{"formula": "monoclinic KTlPu2Br8", "sg": "P2/m", "xc": "r²SCAN+rVV10", "energy above hull [meV/atom]": 88, "cohesive energy [eV/atom]": 3.60, "density [g/cm³]": 5.08, "formation energy with spin-orbit coupling [eV/atom]": -1.689}
{"formula": "orthorhombic GdCoH3", "sg": "Cmcm", "xc": "DFT-r2SCAN", "volume [Å³ per atom]": 9.7}
{"formula": "tetragonal Ba2Cr3As2O2", "sg": "I4/mmm", "xc": "DFT-r2SCAN", "states at the Fermi level [per eV per atom]": 0.40}
{"formula": "Fr2RuCl6", "sg": "Fm-3m", "xc": "r²SCAN+rVV10", "electron density of states mass [m_e]": 12, "effective density of conduction states at 300 K [per cm³]": 9.9e+20, "distance to the next conduction band of its spin [eV]": 0.00, "distance to the conduction bottom of the other spin [eV]": 1.18, "hole mass [m_e]": 16, "hole density of states mass [m_e]": 13}